DFT results

tetragonal rubidium silver telluride (RbAgTe) (space group No. 129); HSE06 hybrid DFT (remark: without LO-TO splitting); highest optical phonon frequency at Γ 105 cm-1
rhombohedral magnesium scandium selenide (MgSc2Se) (space group No. 166); HSE06 hybrid DFT (remark: without LO-TO splitting); highest optical phonon frequency at Γ 275 cm-1
Zr2TiCu (space group P4/mmm), +1% biaxial strain in the (100) plane; SevenNet-0 (machine-learned potential) (remark: without LO-TO splitting); highest optical phonon frequency at Γ 154 cm-1
Si (space group Ia-3), +0.5% biaxial strain in the (110) plane; spline MEAM (force field) (remark: without LO-TO splitting); highest optical phonon frequency at Γ 575 cm-1; vs lab value: unstrained Si (Fd-3m): highest zone-centre phonon = 523 cm⁻¹ (298 K, Raman scattering)
orthorhombic NaLi2Zr3Rh3Sn3 (space group No. 44); HSE06 hybrid DFT (remark: without LO-TO splitting); highest optical phonon frequency at Γ 401 cm-1
SrCaO2 (space group P4/mmm), at 8 GPa; r2SCAN meta-GGA (remark: without LO-TO splitting); highest optical phonon frequency at Γ 420 cm-1
Ba4SnSiS8 (space group Pm); DFT (PBEsol) (remark: without LO-TO splitting); highest optical phonon frequency at Γ 515 cm-1
hexagonal tantalum zirconium vanadium nitride (Ta2Zr2VN5) (space group No. 187); DFT (PBEsol) (remark: without LO-TO splitting); highest optical phonon frequency at Γ 621 cm-1
trigonal Hf2TaSe3Te3 (space group No. 156), -4.5% biaxial strain in the (0001) plane; r2SCAN+D3(BJ) (remark: without LO-TO splitting); highest optical phonon frequency at Γ 251 cm-1
monoclinic strontium gold bismuth oxide (Sr2AuBiO6) (space group No. 12), -0.8% biaxial strain in the (010) plane; DFT (PBEsol) (remark: without LO-TO splitting); highest optical phonon frequency at Γ 666 cm-1
cubic strontium thorium fluoride (SrThF6) (space group No. 225); DFT (PBEsol) (remark: without LO-TO splitting); highest optical phonon frequency at Γ 558 cm-1
CaBeZn2O4 (space group I-42m); r2SCAN meta-GGA (remark: doubtful: it relaxed to a cell whose proportions differ from the given one's by over 8%; without LO-TO splitting); highest optical phonon frequency at Γ 695 cm-1